Q: What does WC give for PtY2Li [Fm-3m, cubic]?
A: The average volume per atom is 21.1 Å3/atom.

Q: What does SevenNet-0 (machine-learned potential) give for Co3Cu4Al [P3m1]?
A: The C44 is 31.86 GPa.

Q: What does RPBE give for SnAuAg [I4/mmm, tetragonal] (uniaxial strain ε = +1.5% along [110])?
A: The computed bandgap is 0.00 eV.

Task: estimate the DFT (LDA) result for In2Cd3GeO8 [Cm, monoclinic] (remark: doubtful: it includes the strain energy of another functional's geometry).
Answer: formation energy -1.52 eV/atom

Task: estimate the DFT-PBE result for InAlSb2 [P-4m2] (+4.5% shear strain between [001] and [110]) (remark: without LO-TO splitting).
Answer: maximum zone-center phonon frequency (no LO-TO splitting) 303 cm^-1

Q: What does r2SCAN+rVV10 give for Mo4S7Se [Cm] (remark: doubtful)?
A: The m_e* is 0.56 m₀.

Q: What does optB88-vdW give for RuHfPb2O6 [P4/mmm, tetragonal]?
A: The average DOS within approximately ±0.2 eV of the Fermi level is 0.397 states/eV per atom, the spin polarization near the Fermi level is -11.14 % and the highest spin moment of any atom is 0.974 Bohr magnetons.

Task: estimate the HSE06@PBE result for Li2GeMoO6 [R-3] (+4.5% shear strain between [11-20] and [1-100]).
Answer: computed bandgap 3.92 eV